Simulation summary

1. monoclinic Mn3Pd7(110) slab (C2/m): r²SCAN+rVV10 surface energy γ 2.09 J/m2
2. Li2ZnSiTe4 (I-42m), (101) surface: DFT-r2SCAN (remark: perhaps lowered by a distortion) surface energy γ 0.47 J/m2
3. Ta4C3 (C2/m), (101) surface: DFT-r2SCAN surface energy γ 2.30 J/m2
4. orthorhombic Pt3Ge2(111) slab (Cmcm): DFT-r2SCAN surface energy γ 1.18 J/m2
5. CuBe2GaTe4 (I-42m), (102) surface: r²SCAN+rVV10 surface energy γ 0.54 J/m2
6. Y6C2N (C2/m), (20-1) surface: DFT-r2SCAN surface energy γ 0.87 J/m2
7. Mg2SiSe4 (Pnma), (100) surface: DFT-r2SCAN surface energy γ 0.33 J/m2
8. M'-terbium orthotantalate(11-1) slab: DFT-r2SCAN surface energy γ 0.98 J/m2